First-principles data

| compound | symmetry | method | result |
|---|---|---|---|
| MgCuAgZn | F-43m | r²SCAN | shortest Cu–Zn bond length 2.70 Å; shortest Mg–Ag bond length 2.70 Å; shortest Mg–Cu bond length 2.70 Å |
| ordered K1.5Na0.5UTe3 | C2/m | r²SCAN+rVV10 | shortest U–Te bond length 3.07 Å; shortest Na–Te bond length 3.24 Å; shortest K–Te bond length 3.41 Å |
| MnCsSbCl6 | P312 | r²SCAN+U+rVV10 | shortest Mn–Cl bond length 2.55 Å; shortest Sb–Cl bond length 2.66 Å; shortest Cs–Cl bond length 3.43 Å |
| BeCsH3 | C2/m | r²SCAN | shortest Be–H bond length 1.42 Å; shortest Cs–H bond length 3.02 Å |
| CsSrRuCl6 | P312 | r²SCAN+rVV10 | shortest Ru–Cl bond length 2.38 Å; shortest Sr–Cl bond length 2.87 Å; shortest Cs–Cl bond length 3.42 Å |
| Sr2CuGa7 | P-4m2 | r²SCAN | shortest Cu–Ga bond length 2.55 Å; Ga–Ga nearest-neighbor distance 2.55 Å; shortest Sr–Ga bond length 3.31 Å |
| V2Bi24O41 | P222 | r²SCAN | shortest V–O bond length 1.72 Å; shortest Bi–O bond length 2.08 Å |
| Al3AuPd5 | P63/mcm | r²SCAN | shortest Pd–Al bond length 2.43 Å; Au–Au nearest-neighbor distance 2.75 Å; Pd–Pd nearest-neighbor distance 2.75 Å |
| Al2Pt3 | I4/mmm | r²SCAN | shortest Pt–Al bond length 2.53 Å |
| Pd5In3 | Cmmm | r²SCAN | shortest Pd–In bond length 2.69 Å; Pd–Pd nearest-neighbor distance 2.83 Å |
| UPb2Na3Se6 | C2/m | r²SCAN+rVV10 | shortest U–Se bond length 2.76 Å; shortest Na–Se bond length 2.95 Å; shortest Pb–Se bond length 3.03 Å |
| ordered Ba0.5Sr0.5In3 | Pmm2 | r²SCAN | In–In nearest-neighbor distance 3.12 Å; shortest Sr–In bond length 3.55 Å; shortest Ba–In bond length 3.57 Å |
| RbLaHgSe3 | Cmcm | r²SCAN+rVV10 | shortest Hg–Se bond length 2.61 Å; shortest La–Se bond length 3.03 Å; shortest Rb–Se bond length 3.44 Å |
| Sr2CdO2I2 | P21/c | r²SCAN+rVV10 | shortest Cd–O bond length 2.09 Å; shortest Sr–O bond length 2.46 Å; shortest Cd–I bond length 3.10 Å |
| SnLa2Si2 | Cmmm | r²SCAN | Si–Si nearest-neighbor distance 2.38 Å; shortest Sn–Si bond length 2.97 Å; shortest La–Si bond length 3.15 Å |
| Al6Ga2Ir | P-62m | r²SCAN | shortest Ir–Al bond length 2.53 Å; shortest Ga–Al bond length 2.59 Å |